CuIn2VSe4 [C2] was studied in DD-r²SCANH with spin-orbit coupling, where its DD-r2SCANH minimum direct gap minus fundamental gap equals 0.26 eV.
Within r²SCAN, a Sc3Ti4WTc4Ru4(210) slab [Fm-3m] is found to have a surface energy of 2.60 J/m².
orthorhombic perovskite CaVO3 was studied in r²SCAN, where its V/N equals 10.7 Å³/atom.
Mg2Sn7Te10 [P-3m1] was studied in r²SCAN, where its cohesive energy equals 2.97 eV per atom and its D(E_F) equals 0.287 per eV per atom.
AcMgFe7Sc15S32 [R3m] was studied in r²SCAN, where its formation energy from the elements equals -1.73 eV per atom.
Within HSE06, anti-Ruddlesden–Popper Ca4Bi2O is found to have a calculated minimum direct energy gap of 1.73 eV and a calculated band gap with SOC of 0.86 eV.
As measured, Fe0.75Rh0.25 (alloy) has a saturation moment per atom of 2.39 μB (0 K). Fe3Rh [P4/nmm] was studied in r²SCAN (remark: the magnetic order is undecided), where its site magnetic moment (max.) equals 3.12 μB, its saturation magnetisation μ_0M_s equals 2.18 T, its unsigned degree of spin polarisation at E_F equals 53 % and its energy gain of the FM state over the most stable alternative spin configuration equals 2 meV per magnetic atom.
TaS2Cl2 [Fddd] was studied in r²SCAN, where its volumetric mass density equals 4.81 g/cc, its decomposition energy (negative if stable) equals 41 meV per atom and its cohesive energy equals 4.47 eV per atom.
Within r²SCAN, NdMnTi2O6 [P4_2/nmc] is found to have a V/N of 11.2 Å³/atom.
Within r²SCAN, Ru9Al7 [Pm-3m] is found to have a magnetization M of 0.00 Bohr magnetons per atom.
Within r²SCAN+rVV10, Cs2Pr6MgBr20 [Fm-3m] is found to have a shear modulus of 15 GPa and a Young's modulus of 40 GPa.
BaTaF6 [R-3] was studied in HSE06, where its calculated E_gap equals 2.36 eV.